We ran LDA on SrCa3Zn2W2O12 (P1) and found that its average distance between Ca and its 8 nearest neighbours is 2.476 angstrom.
When the Al2NbRuTi(110) surface (I4mm, #107) (4.3 Å slab) is calculated with r2SCAN, the density of states within about 0.2 eV of the Fermi energy is 0.529 states/eV per atom.
When the scandium orthoaluminate(11-20) surface (R3c, #161) (10.2 Å slab) is calculated with r2SCAN+D3(BJ), the calculated electronic band gap is 4.48 eV.
We ran PBEsol on Au6CdS3Se3Zr (R3, #146) and found that its average volume per atom is 23.0 Å³/atom.
We ran PET-MAD-S 1.6 (machine-learned potential) on Al2As4Ga3InN2 (Cm, #8) and found that its compression modulus is 88 GPa.
When a slab cut parallel to the (001) plane of dicalcium cuprate (approx. thickness 12 Å, Sr instead of the outermost Ca) is calculated with PBEsol, the average nearest-neighbor distance is 2.083 angstrom, the thickness excluding van der Waals radii is 10.02 angstrom and the dNN between a substituted site and the rest of the film is 2.490 angstrom.
When the (11-20) surface of L11 NiCu (R-3m) (6.3 Å film) is calculated with PBE, the average nearest-neighbor distance is 2.432 angstrom, the film thickness (nucleus to nucleus) is 5.008 angstrom and the closest atom–atom distance is 2.375 angstrom.
We ran PBE on H4Mg2MoO10W (P1, #1) and found that its heat of formation is -1.95 eV/atom.